First-principles data

HSE06 run on tetragonal Mg2TiO4 finished: enthalpy of formation = -3.02 eV per atom [lab value: Mg2TiO4 (Fd-3m): formation enthalpy = -2164 kJ/mol (298 K)]
r2SCAN run on monoclinic Hf2 N2 Sb1 (#12) finished: enthalpy of formation = -1.43 eV per atom
r2SCAN run on trigonal Ga2 Hg1 Mg3 Pt6 (#143) finished: enthalpy of formation = -0.62 eV per atom
r2SCAN run on rhombohedral Hf1 N2 Y1 (#166) finished: enthalpy of formation = -1.98 eV per atom
r2SCAN run on pyrochlore Bi2Pt2O7 finished: enthalpy of formation = -0.98 eV per atom
r2SCAN run on hexagonal Co3 Ir2 Os1 (#189) finished: enthalpy of formation = 0.07 eV per atom
r2SCAN run on La3HfN4 (P2/c) finished: enthalpy of formation = -1.61 eV per atom
r2SCAN run on trigonal Co3 Fe3 Na2 Se6 (#143) finished: enthalpy of formation = -0.50 eV per atom